Calculated properties

At the PET-OMat-S (machine-learned potential) level, ZrTi2Nb6 (C2/m) shows a VRH shear modulus G of 19.55 GPa, a modulus of elasticity (Hill average) of 55.89 GPa, a ν_H of 0.429, a polycrystalline longitudinal elastic wave velocity v_l of 4.608 km s⁻¹, a transverse acoustic velocity v_T in polycrystalline form of 1.624 km s⁻¹ and a θ_D^el of 207.7 K.

At the MACE-MPA-0 (machine-learned potential) level, CaPbC2O6 (R-3) shows a VRH shear modulus G of 23.54 GPa, a modulus of elasticity (Hill average) of 63.01 GPa, a second-order elastic constant C11 of 131.4 GPa, a second-order elastic constant C12 of 60.01 GPa, a second-order elastic constant C13 of 51.64 GPa and a second-order elastic constant C33 of 58.90 GPa.